DFT results

Task: estimate the optB88-vdW//rev-vdW-DF2 result for the reaction WO₂Cl₂* → WOCl₂* + O* on Si-terminated tetragonal WSi₂(112) precovered with 4.0 N(CH₃)₂ per nm² (periodic surface cell of 1.24 square nanometres) (remark: the same calculation in rev-vdW-DF2 missed its lab check on clean surfaces' barriers; the surface itself rearranges; the layer rearranges into a higher form than its reference, and a lower one may exist; any barrier to entering the layer is left out).
Answer: saddle-point energy with respect to the gaseous reactant -0.75 eV